DFT results

We ran PET-MAD-S 1.6 (machine-learned potential) on Zr₂HfS₂Te₃Se [P1, no. 1] (remark: doubtful: it includes the strain energy of another functional's geometry) and found that its energy relative to the Cm ordering with 44% unlike pairs is -2.717 meV/atom. When B₂SbAs [Cm, no. 8] (Cm order with 56% unlike pairs) is calculated with HSEsol (remark: doubtful: it includes the strain energy of another functional's geometry), the energy relative to the Cm ordering with 44% unlike pairs is -11.61 meV/atom.